Relaxed structures from a DFT study of interstitial Be at the Ga core of the 90° Shockley partial in GaSb (F-43m)

They can include metastable forms and reference structures, such as a clean host or a free molecule. Learned potentials proposed many of the starting structures, and made any amorphous part.

The defect in the dipole's cell (BeGa288Sb288), relaxed in r2SCAN:
577
Lattice="21.2393 -21.3152 0.0118 23.7565 21.3152 -0.032 0 0 17.3492" pbc="T T T"
Sb 22.107 -18.203 0.027
Ga 24.578 -17.297 0.03
Sb 16.964 -14.654 0.015
Sb 24.479 -14.643 0.02
Ga 19.469 -13.757 0.02
Ga 26.941 -13.702 0.019
Sb 11.884 -11.116 0.02
Sb 19.442 -11.091 0.013
Sb 26.921 -11.064 0.01
Ga 21.951 -10.205 0.013
Sb 29.44 -7.555 0.001
Sb 21.994 -7.544 0.011
Ga 9.306 -6.658 0.017
Ga 16.985 -6.655 0.001
Ga 31.931 -6.683 0.02
Ga 24.504 -6.65 0.01
Sb 9.209 -3.987 0.027
Sb 24.633 -3.991 0.01
Sb 31.985 -4.038 0.015
Ga 4.151 -3.101 0.022
Ga 19.666 -3.11 0.003
Ga 27.152 -3.091 0.008
Sb 20.01 -0.461 0.003
Ga 22.539 0.455 0.002
Sb 38.334 3.036 0.006
Sb 22.856 3.102 0
Sb 8.257 3.161 0.003
Sb 15.557 3.309 0.001
Ga 33.087 3.903 0.032
Ga 25.382 4.008 -0.002
Ga 40.826 3.996 -0.001
Ga 18.049 4.087 0.009
Sb 33.097 6.599 0
Sb 18.079 6.711 0.003
Sb 25.5 6.666 -0.002
Ga 28.022 7.549 -0.004
Ga 35.632 7.499 -0.006
Ga 13.138 7.6 -0.008
Ga 20.567 7.578 -0.004
Sb 13.126 10.222 -0.004
Sb 20.586 10.218 -0.007
Sb 28.062 10.213 -0.006
Ga 15.628 11.045 0.007
Ga 23.071 11.115 -0.008
Ga 30.579 11.094 -0.004
Sb 15.607 13.667 0.023
Sb 23.033 13.766 -0.013
Sb 30.551 13.764 -0.011
Ga 25.521 14.659 -0.012
Sb 25.418 17.315 -0.017
Ga 20.418 18.184 -0.024
Ga 34.495 -3.266 0.137
Sb 3.78 -0.445 0.116
Ga 1.24 0.458 0.055
Ga 8.496 0.503 0.083
Ga 14.876 0.772 0.142
Sb 35.002 -0.679 0.535
Ga 12.455 0.683 1.52
Sb 13.24 -3.913 2.032
Sb 37.594 -0.665 1.972
Ga 13.172 -6.606 2.104
Ga 38.016 -3.274 2.14
Ga 15.837 -3.034 2.117
Sb 16.259 -0.375 2.125
Ga 18.809 0.466 2.145
Ga 26.324 0.453 2.132
Sb 11.865 3.226 2.101
Ga 14.312 4.169 2.147
Ga 9.409 7.615 2.126
Sb 21.666 17.285 2.144
Ga 24.128 18.195 2.148
Sb 18.363 -18.21 2.197
Ga 20.849 -17.298 2.198
Sb 20.738 -14.644 2.188
Sb 28.184 -14.596 2.172
Ga 15.646 -13.817 2.186
Ga 23.23 -13.75 2.188
Sb 15.651 -11.123 2.176
Sb 23.202 -11.094 2.18
Sb 30.63 -11.076 2.161
Ga 10.623 -10.194 2.193
Ga 18.171 -10.216 2.184
Ga 25.691 -10.188 2.184
Ga 33.122 -10.241 2.177
Sb 33.116 -7.618 2.186
Sb 10.631 -7.493 2.185
Sb 18.218 -7.539 2.186
Sb 25.732 -7.538 2.179
Ga 35.617 -6.847 2.225
Ga 20.749 -6.659 2.181
Ga 28.231 -6.653 2.173
Sb 5.457 -3.97 2.197
Sb 20.879 -3.995 2.186
Sb 28.345 -3.999 2.178
Ga 23.415 -3.095 2.177
Ga 30.849 -3.122 2.201
Ga 7.962 -3.032 2.235
Sb 31.197 -0.476 2.202
Sb 23.752 -0.447 2.165
Ga 42.513 0.455 2.161
Sb 4.59 3.108 2.184
Sb 19.157 3.11 2.178
Sb 26.631 3.106 2.153
Ga 36.918 3.822 2.175
Ga 21.659 4.007 2.172
Ga 29.194 3.972 2.152
Ga 7.013 4.086 2.159
Sb 36.883 6.541 2.16
Sb 29.287 6.647 2.153
Sb 21.767 6.661 2.166
Sb 14.352 6.776 2.179
Ga 31.828 7.519 2.169
Ga 16.856 7.57 2.175
Ga 24.268 7.563 2.166
Sb 16.862 10.195 2.179
Sb 24.309 10.221 2.163
Sb 31.859 10.207 2.161
Ga 19.342 11.086 2.161
Ga 26.814 11.116 2.162
Sb 19.304 13.724 2.151
Sb 26.79 13.779 2.16
Ga 21.772 14.637 2.155
Ga 29.297 14.678 2.165
Sb 23.783 20.852 2.168
Sb 35.6 -4.245 2.296
Ga 5.082 0.467 2.264
Sb 34.27 3.023 2.257
Sb 7.681 -0.361 2.43
Ga 33.688 0.42 2.535
Sb 12.694 -0.429 3.951
Ga 12.048 -3.039 4.233
Sb 19.439 -11.112 4.347
Sb 26.924 -11.086 4.349
Ga 14.389 -10.189 4.335
Ga 21.949 -10.218 4.349
Ga 29.407 -10.197 4.338
Sb 21.996 -7.557 4.344
Sb 29.431 -7.558 4.345
Sb 14.414 -7.49 4.312
Ga 24.504 -6.65 4.346
Ga 16.95 -6.605 4.338
Sb 39.242 -4.097 4.327
Sb 24.636 -3.995 4.342
Sb 17.039 -3.919 4.341
Ga 19.618 -3.084 4.339
Ga 27.152 -3.097 4.348
Sb 41.266 -0.48 4.284
Sb 27.46 -0.446 4.339
Ga 38.661 0.329 4.308
Ga 1.247 0.459 4.34
Ga 22.493 0.455 4.331
Ga 29.983 0.466 4.347
Sb 38.269 2.995 4.336
Sb 15.445 3.134 4.295
Sb 22.866 3.102 4.334
Sb 30.408 3.103 4.35
Ga 17.942 4.002 4.34
Ga 25.396 4.004 4.326
Ga 40.781 3.957 4.328
Ga 10.644 4.147 4.322
Sb 18.044 6.649 4.342
Sb 25.514 6.669 4.327
Sb 10.657 6.765 4.279
Ga 20.536 7.541 4.335
Ga 35.618 7.477 4.334
Ga 13.131 7.625 4.348
Ga 28.039 7.559 4.324
Sb 13.125 10.242 4.343
Sb 20.567 10.189 4.33
Sb 28.086 10.233 4.324
Ga 23.054 11.094 4.331
Ga 30.609 11.136 4.33
Sb 23.017 13.747 4.326
Sb 30.616 13.825 4.326
Ga 18.071 14.587 4.325
Ga 25.505 14.642 4.325
Sb 25.392 17.296 4.319
Ga 20.427 18.193 4.311
Sb 22.122 -18.201 4.36
Ga 24.593 -17.292 4.366
Sb 16.944 -14.69 4.352
Sb 24.481 -14.641 4.355
Ga 19.454 -13.779 4.356
Ga 26.955 -13.734 4.357
Sb 11.881 -11.132 4.357
Ga 31.923 -6.704 4.355
Ga 9.383 -6.527 4.361
Sb 31.99 -4.068 4.37
Sb 9.395 -3.811 4.366
Ga 4.116 -3.117 4.355
Sb 3.76 -0.457 4.361
Sb 19.92 -0.432 4.37
Ga 15.173 0.476 4.372
Sb 8.193 3.239 4.352
Ga 32.998 3.96 4.404
Sb 33.065 6.634 4.362
Ga 15.633 11.039 4.358
Sb 15.616 13.653 4.38
Ga 34.461 -3.204 4.453
Sb 34.984 -0.633 4.594
Ga 8.781 0.675 4.7
Ga 11.051 0.668 5.712
Sb 11.832 3.137 6.419
Sb 18.35 -18.225 6.521
Ga 20.842 -17.313 6.528
Sb 20.734 -14.654 6.525
Sb 28.184 -14.6 6.537
Ga 15.632 -13.827 6.513
Ga 23.229 -13.759 6.527
Sb 15.645 -11.133 6.498
Sb 23.198 -11.101 6.52
Sb 30.635 -11.089 6.501
Ga 10.621 -10.192 6.522
Ga 18.164 -10.223 6.505
Ga 25.69 -10.195 6.516
Ga 33.118 -10.228 6.519
Sb 33.119 -7.607 6.525
Sb 10.633 -7.49 6.524
Sb 18.213 -7.547 6.493
Sb 25.726 -7.543 6.517
Ga 20.742 -6.666 6.502
Ga 28.227 -6.659 6.519
Ga 13.165 -6.575 6.494
Sb 5.428 -4.008 6.511
Sb 20.871 -4.005 6.493
Sb 28.335 -4.005 6.524
Sb 13.218 -3.877 6.488
Ga 38.04 -3.212 6.501
Ga 7.917 -3.056 6.518
Ga 23.402 -3.102 6.5
Ga 30.834 -3.114 6.529
Ga 15.81 -3.014 6.544
Sb 37.567 -0.626 6.506
Sb 23.711 -0.452 6.488
Sb 31.16 -0.473 6.524
Ga 42.511 0.435 6.45
Ga 26.229 0.472 6.483
Sb 4.585 3.118 6.526
Sb 19.13 3.092 6.508
Sb 26.603 3.116 6.506
Ga 36.881 3.795 6.514
Ga 14.308 4.036 6.481
Ga 21.643 3.99 6.499
Ga 29.152 4.01 6.51
Ga 7.021 4.083 6.545
Sb 36.872 6.521 6.499
Sb 21.762 6.649 6.501
Sb 14.336 6.677 6.492
Sb 29.27 6.673 6.506
Ga 16.828 7.538 6.512
Ga 24.267 7.546 6.498
Ga 31.809 7.543 6.527
Ga 9.419 7.595 6.47
Sb 16.851 10.173 6.527
Sb 24.304 10.205 6.497
Sb 31.852 10.223 6.509
Ga 19.335 11.068 6.5
Ga 26.809 11.094 6.495
Sb 19.303 13.708 6.495
Sb 26.777 13.755 6.49
Ga 21.77 14.639 6.494
Ga 29.28 14.647 6.49
Sb 21.67 17.291 6.485
Ga 24.135 18.204 6.49
Sb 23.823 20.866 6.487
Ga 35.613 -6.809 6.556
Sb 35.619 -4.204 6.59
Sb 7.335 -0.437 6.614
Ga 4.856 0.457 6.565
Ga 18.678 0.454 6.567
Sb 34.242 2.977 6.562
Sb 16.075 -0.352 6.71
Ga 33.722 0.323 6.689
Sb 11.066 -0.43 8.201
Sb 14.441 -7.535 8.639
Ga 11.707 -3.024 8.555
Sb 41.372 -0.489 8.636
Ga 38.861 0.367 8.594
Ga 29.906 0.463 8.626
Ga 10.675 4.099 8.595
Sb 10.656 6.72 8.63
Sb 22.117 -18.208 8.7
Ga 24.59 -17.302 8.705
Sb 16.947 -14.669 8.683
Sb 24.486 -14.648 8.697
Ga 19.455 -13.762 8.687
Ga 26.951 -13.713 8.696
Sb 11.874 -11.13 8.691
Sb 19.43 -11.096 8.681
Sb 26.923 -11.073 8.689
Ga 14.393 -10.221 8.666
Ga 21.941 -10.209 8.683
Ga 29.419 -10.218 8.682
Sb 29.438 -7.571 8.685
Sb 21.978 -7.549 8.68
Ga 16.977 -6.657 8.67
Ga 24.486 -6.653 8.68
Ga 31.924 -6.694 8.689
Ga 9.302 -6.639 8.691
Sb 31.991 -4.056 8.697
Sb 39.23 -4.117 8.672
Sb 9.212 -3.972 8.694
Sb 17.102 -3.991 8.661
Sb 24.604 -3.996 8.678
Ga 4.151 -3.106 8.695
Ga 19.656 -3.114 8.671
Ga 27.114 -3.094 8.674
Sb 20.007 -0.466 8.66
Sb 27.389 -0.442 8.666
Ga 8.602 0.436 8.748
Ga 1.247 0.452 8.721
Ga 22.523 0.455 8.657
Sb 38.301 2.999 8.66
Sb 8.265 3.11 8.673
Sb 22.853 3.101 8.673
Sb 30.387 3.093 8.681
Sb 15.528 3.242 8.676
Ga 32.991 3.916 8.719
Ga 25.378 4.007 8.677
Ga 40.793 3.982 8.652
Ga 18.01 4.063 8.676
Sb 33.061 6.605 8.697
Sb 18.075 6.691 8.678
Sb 25.501 6.665 8.675
Ga 28.022 7.55 8.681
Ga 35.605 7.478 8.662
Ga 13.135 7.582 8.653
Ga 20.562 7.568 8.671
Sb 13.128 10.204 8.657
Sb 20.582 10.211 8.672
Sb 28.061 10.213 8.673
Ga 15.619 11.056 8.695
Ga 23.069 11.107 8.666
Ga 30.579 11.092 8.683
Sb 15.592 13.682 8.725
Sb 23.03 13.759 8.662
Sb 30.554 13.762 8.669
Ga 18.064 14.571 8.666
Ga 25.52 14.653 8.661
Sb 25.418 17.309 8.656
Ga 20.417 18.171 8.656
Ga 34.483 -3.234 8.764
Sb 3.785 -0.449 8.781
Sb 34.909 -0.638 8.932
Ga 14.959 0.682 8.984
Ga 12.675 0.649 9.981
Sb 13.23 -3.872 10.676
Sb 37.562 -0.591 10.653
Sb 11.913 3.131 10.707
Sb 18.362 -18.209 10.845
Sb 15.644 -11.127 10.844
Sb 23.193 -11.098 10.849
Sb 30.647 -11.122 10.848
Ga 33.133 -10.258 10.834
Sb 33.127 -7.638 10.838
Sb 25.714 -7.546 10.848
Ga 28.212 -6.667 10.841
Ga 13.171 -6.569 10.77
Sb 28.308 -4.014 10.838
Ga 38.028 -3.179 10.824
Ga 23.392 -3.098 10.85
Ga 30.802 -3.135 10.849
Ga 15.858 -3.05 10.81
Sb 31.054 -0.482 10.789
Ga 26.201 0.471 10.838
Ga 42.523 0.457 10.81
Sb 19.16 3.102 10.843
Ga 36.906 3.811 10.825
Ga 21.657 4.003 10.847
Ga 7.039 4.061 10.813
Ga 14.307 4.17 10.807
Sb 36.871 6.532 10.824
Sb 21.771 6.657 10.841
Sb 14.361 6.775 10.842
Ga 9.441 7.554 10.82
Ga 16.86 7.572 10.845
Ga 24.27 7.562 10.843
Sb 24.31 10.22 10.839
Ga 19.344 11.087 10.844
Ga 26.813 11.116 10.84
Sb 19.304 13.726 10.842
Sb 26.79 13.777 10.835
Ga 21.774 14.635 10.831
Ga 29.296 14.676 10.84
Sb 21.671 17.284 10.823
Ga 24.134 18.192 10.823
Sb 23.79 20.849 10.834
Ga 20.848 -17.299 10.857
Sb 20.736 -14.644 10.853
Sb 28.198 -14.619 10.85
Ga 15.637 -13.822 10.853
Ga 23.227 -13.753 10.854
Ga 10.621 -10.187 10.864
Ga 18.164 -10.219 10.855
Ga 25.682 -10.195 10.854
Sb 10.636 -7.483 10.852
Sb 18.208 -7.542 10.857
Ga 35.6 -6.762 10.917
Ga 20.737 -6.664 10.853
Sb 5.456 -3.974 10.871
Sb 20.863 -4.001 10.857
Ga 7.962 -3.044 10.905
Sb 16.42 -0.431 10.88
Sb 23.675 -0.445 10.856
Ga 18.914 0.449 10.864
Ga 5.075 0.461 10.932
Sb 34.261 2.96 10.894
Sb 4.602 3.103 10.866
Sb 26.608 3.111 10.851
Ga 29.173 3.989 10.864
Sb 29.278 6.657 10.853
Ga 31.827 7.507 10.879
Sb 16.865 10.197 10.855
Sb 31.861 10.2 10.852
Sb 35.585 -4.134 10.969
Ga 33.592 0.335 11.026
Sb 7.665 -0.379 11.071
Sb 12.697 -0.401 12.519
Ga 38.75 0.428 12.84
Ga 12.067 -2.997 12.898
Sb 41.308 -0.466 12.948
Sb 15.454 3.124 12.948
Ga 10.709 4.004 12.921
Sb 22.112 -18.201 13.028
Ga 24.584 -17.296 13.033
Sb 16.963 -14.663 13.017
Sb 24.471 -14.649 13.025
Ga 19.469 -13.765 13.022
Ga 26.945 -13.753 13.019
Sb 11.88 -11.129 13.025
Sb 19.442 -11.102 13.018
Sb 26.907 -11.11 13.017
Ga 14.39 -10.182 13.003
Ga 21.949 -10.214 13.019
Ga 29.392 -10.245 13.003
Sb 21.99 -7.555 13.016
Sb 29.39 -7.614 13.008
Sb 14.413 -7.483 12.975
Ga 31.888 -6.825 13.004
Ga 24.494 -6.654 13.016
Ga 16.956 -6.619 13.026
Ga 9.389 -6.523 13.031
Sb 31.892 -4.213 12.994
Sb 39.226 -4.058 13.007
Sb 24.616 -3.999 13.012
Sb 17.05 -3.941 13.03
Sb 9.412 -3.805 13.034
Ga 4.12 -3.117 13.027
Ga 19.627 -3.094 13.027
Ga 27.124 -3.104 13.007
Sb 3.752 -0.459 13.029
Sb 27.39 -0.451 13.003
Ga 29.895 0.43 12.952
Ga 1.24 0.462 13.011
Ga 15.175 0.454 13.019
Sb 22.865 3.106 13.017
Sb 30.429 3.056 13.031
Sb 38.316 3.068 12.984
Sb 8.208 3.227 13.047
Ga 17.947 3.997 13.002
Ga 25.389 4.015 13.017
Ga 40.825 3.991 12.981
Sb 18.05 6.644 13.008
Sb 10.696 6.664 12.986
Sb 25.513 6.677 13.012
Ga 20.54 7.537 13.008
Ga 35.624 7.48 13.001
Ga 13.137 7.63 13.003
Ga 28.035 7.572 13.013
Sb 13.12 10.245 13.014
Sb 20.572 10.184 13.005
Sb 28.087 10.243 13.007
Ga 15.627 11.053 13.024
Ga 23.056 11.095 13.006
Ga 30.612 11.142 13.009
Sb 15.608 13.677 13.045
Sb 23.021 13.749 13
Sb 30.62 13.831 13.001
Ga 18.063 14.614 13.006
Ga 25.507 14.643 12.999
Sb 25.396 17.297 12.995
Ga 20.427 18.197 12.985
Ga 34.317 -3.282 13.146
Sb 19.98 -0.446 13.091
Ga 22.521 0.459 13.06
Ga 33.067 3.854 13.088
Sb 33.089 6.564 13.056
Ga 8.661 0.653 13.367
Sb 33.837 -0.685 13.578
Ga 11.002 0.599 14.277
Sb 31.228 -0.647 14.957
Sb 13.226 -3.885 15.145
Sb 37.734 -0.491 15.073
Ga 42.524 0.456 15.129
Ga 14.404 4.123 15.132
Ga 9.428 7.58 15.13
Sb 18.352 -18.209 15.194
Ga 20.844 -17.307 15.2
Sb 20.732 -14.65 15.197
Sb 28.181 -14.588 15.207
Ga 15.696 -13.763 15.186
Ga 23.225 -13.761 15.198
Sb 15.673 -11.088 15.17
Sb 23.19 -11.105 15.192
Sb 30.64 -11.099 15.167
Ga 10.626 -10.195 15.194
Ga 18.191 -10.204 15.186
Ga 25.679 -10.208 15.184
Ga 33.123 -10.227 15.198
Sb 25.708 -7.56 15.186
Sb 33.118 -7.605 15.201
Sb 10.636 -7.493 15.195
Sb 18.232 -7.538 15.178
Ga 35.613 -6.79 15.224
Ga 20.758 -6.661 15.185
Ga 28.205 -6.695 15.181
Ga 13.171 -6.586 15.167
Sb 28.281 -4.05 15.182
Sb 5.427 -4.008 15.187
Sb 20.888 -4.002 15.18
Ga 30.776 -3.244 15.152
Ga 37.979 -3.156 15.157
Ga 7.926 -3.084 15.185
Ga 23.419 -3.099 15.187
Ga 15.815 -3.028 15.226
Sb 23.757 -0.452 15.204
Ga 4.823 0.465 15.238
Ga 18.716 0.471 15.249
Ga 26.279 0.471 15.198
Sb 4.577 3.124 15.197
Sb 11.953 3.086 15.214
Sb 19.136 3.106 15.18
Sb 26.621 3.117 15.185
Ga 21.648 3.997 15.178
Ga 29.178 3.996 15.173
Ga 37.038 3.96 15.189
Ga 7.012 4.1 15.218
Sb 36.946 6.634 15.172
Sb 14.351 6.742 15.162
Sb 21.763 6.653 15.178
Sb 29.281 6.664 15.18
Ga 31.824 7.527 15.193
Ga 16.855 7.556 15.174
Ga 24.264 7.554 15.176
Sb 16.862 10.185 15.186
Sb 24.305 10.211 15.174
Sb 31.86 10.213 15.178
Ga 19.344 11.078 15.169
Ga 26.808 11.103 15.172
Sb 19.312 13.718 15.16
Sb 26.778 13.762 15.167
Ga 21.777 14.647 15.166
Ga 29.281 14.649 15.162
Sb 21.674 17.3 15.158
Ga 24.14 18.209 15.163
Sb 23.828 20.871 15.163
Sb 35.581 -4.166 15.264
Sb 7.297 -0.464 15.309
Sb 16.107 -0.356 15.339
Sb 34.517 3.034 15.263
Ga 35.272 0.45 15.478
Be 12.716 1.039 16.477
Sb 10.947 -0.548 16.902
Ga 14.406 -10.217 17.345
Ga 29.415 -10.199 17.337
Sb 14.45 -7.534 17.315
Sb 39.225 -4.094 17.304
Sb 17.11 -3.987 17.342
Ga 11.745 -3.139 17.258
Sb 27.587 -0.453 17.299
Sb 41.388 -0.47 17.318
Ga 30.199 0.443 17.281
Ga 38.882 0.396 17.27
Sb 30.48 3.095 17.315
Ga 10.675 4.132 17.304
Sb 10.654 6.751 17.306
Ga 18.069 14.585 17.32
